Computed values

r²SCAN+rVV10 gives La5PS4 (I4/mmm) an elongation of the crystal's equilibrium form of 1, a Wulff shape flatness of 1.074, a mean surface energy of the equilibrium morphology of 0.81 J m-2, an energy of formation of a 5 nm nanocrystal of -2.163 eV atom⁻¹ and a sphericity of the Wulff shape of 0.81.
DFT (r2SCAN) predicts that CsSnS3 (P-1) has an electronic contribution to the dielectric constant from r2SCAN of 4.35.
r²SCAN+D4 gives La3N2 (P-3m1) a modulus of rigidity of 18 GPa and a Young's modulus of 49 GPa.
hybrid DFT (HSE06) predicts that La2MgTiO6 (R-3) has a calculated Eg^dir of 5.02 eV.
DFT (r2SCAN) gives Hg8Cd7PtO16 (C2/m) a heat of formation of -0.78 eV atom⁻¹.
DFT (r2SCAN) gives AlV2O4 (Fd-3m) a largest site-resolved magnetic moment of 1.77 Bohr magnetons, a μ_0M_s of 0.00 T, an absolute spin polarisation at the Fermi level of 0.00 % and an E(lowest non-FM order) − E(FM) of -219 meV per magnetic atom.
PBE0 with 16% exact exchange predicts that CaBiS2I (C2/m) (share: 16) has a PBE0 band gap with 16% exact exchange of 2.47 eV.
DFT (PBEsol) predicts that the (2 0 1) face of Ti3B2 (P4/mbm) has a work function of 4.12 eV.
HSE06 (on a learned potential's structures, which DFT didn't relax again where its forces were small, with any size correction from that potential's own relaxations, and in HSE06's lattice) predicts that ordered Mg0.8Zn0.2O (C2/m) has a lowest barrier to long-range interstitial H migration with the HSE06 hybrid functional of 0.312 eV.
r²SCAN+rVV10 predicts that Pd4Sb3Te5 (R3) has an incompressibility of 86 GPa.
r²SCAN+rVV10 predicts that MnTiSe5 (P2_1/m) has a largest site-resolved magnetic moment of 3.23 Bohr magnetons, a μ_0M_s of 0.00 T and an E(lowest non-FM order) − E(FM) of -1 meV per magnetic atom.
PBEsol against the same mixture relaxed again gives Ti5Ge4 (Pnma) (compare: mixture) a PBEsol energy relative to the mixture of competing phases of -16 meV atom⁻¹.
DFT (r2SCAN) gives the (01-12) face of Ca4Al15 (R-3m) a work function of 3.51 eV.
DFT (r2SCAN) gives the (10-12) face of Sc2Zr3N4 (P-3m1) a work function of 3.06 eV.
r²SCAN+U+rVV10 gives the (011) surface of Cu2VO5 (P21/c) an E_surf of 0.57 J m-2.
DFT (r2SCAN) predicts that Sr2Pd5As3 (Ibam) has a mass density of 7.74 g/cc, a formation energy ΔEcp relative to the most competing phases of 50 meV atom⁻¹, a cohesive energy of 4.05 eV atom⁻¹ and a density of states at the Fermi level of 0.58 per eV per atom.
r²SCANh predicts that Hf8Sn7O28(CO4) (Fmmm) has a calculated SOC-corrected band gap of 3.55 eV, a mass density of 8.00 g/cc and a formation energy ΔEcp relative to the most competing phases of 239 meV atom⁻¹.
DFT (r2SCAN) predicts that a dilute Cu solute in HfTaC2 (R-3m) has a Cu solution energy E_sol of 2.70 eV, an enthalpy of solution of Cu at saturation of 2.70 eV, a relaxation volume of the Cu solute of 8.6 Å^3 and a solution enthalpy difference (at saturation minus from the element) of 0.00 eV.
RPBE predicts that the (1 0 0) face of skutterudite cobalt triphosphide has a RPBE adsorption energy of H of -0.78 eV, a RPBE adsorption energy of S of -0.61 eV and a RPBE adsorption energy difference E_ads(H) − E_ads(S) of -0.17 eV.
DFT (r2SCAN) gives Zr2W3Si4 (Pnma) an incompressibility of 213 GPa.
DFT (r2SCAN) gives the (1 1 6) face of D023 Pd3Tl an E_surf of 1.27 J m-2.
DFT (r2SCAN) predicts that the (0 1 1) face of Sr3Zn4Ge4 (Immm) has a work function of 2.41 eV.
r²SCAN+rVV10 predicts that the (0001) face of BiAsTeSe2 (R3m) (remark: from the mean of two unlike faces) has a semilocal EA of 4.59 eV and a semi-local DFT ionization potential (IP) of 4.78 eV.
DFT (PBEsol) predicts that the (20-21) face of Sc3Si5 (P-62m) has an E_surf of 1.34 J m-2.
r²SCAN+rVV10 gives the (0001) face of NaSnP (P6_3mc) (remark: may be polar) an E_surf of 0.77 J m-2.
DFT (r2SCAN) predicts that C54 TiGe2 (Fddd) has a mass density of 6.75 g/cc, a formation energy ΔEcp relative to the most competing phases of 48 meV atom⁻¹, a cohesive energy of 4.53 eV atom⁻¹ and a density of states at the Fermi level of 0.33 per eV per atom. Measurements on TiGe2 (Fddd) find a density of 6.69 g/cm³ (TiSi2 type, X-ray).
hybrid DFT (HSE06) gives Sr2OCl2 (Ibam) a calculated Eg of 4.96 eV.
RPBE gives the (0001) surface of Zr6O2N (P-31m) (slab: large) a RPBE adsorption energy of H of -0.826 eV.
DFT (r2SCAN) gives the (100) surface of Ca4Ta6O19 (I23) an ionization potential of 7.08 eV.
DFT (r2SCAN) gives ScU4N5 (I4/mmm) a modulus of rigidity of 77 GPa and a Young's modulus of 204 GPa.
RPBE gives the (1 1 0) face of FeB-type titanium monosilicide (Pnma) (slab: large) a RPBE adsorption energy of H of -0.15 eV.
r²SCAN+U gives Mn2As2O7 (C2/m) a largest site-resolved magnetic moment of 4.24 Bohr magnetons, a μ_0M_s of 0.00 T and an E(lowest non-FM order) − E(FM) of -5 meV per magnetic atom.